Simulation summary

compound  case  theory  remark  Dy solution energy with bixbyite Dy2O3 as the Dy source and monoclinic ZrO2 as the sink [eV per Dy]
Pca2_1 ZrO2 (001) slab in vacuum (6 cation layers)  polarization along c, 1×2 surface cell, positive and negative polar surfaces bearing 2 OH⁻ and 2 H⁺ respectively, Dy-doped (2 on Zr sites, with 1 O vacancy, per 53 Å² cell), dopants in the surface cation layer on the negative side  PBEsol on r2SCAN+rVV10 geometries  not checked against measurements  -0.368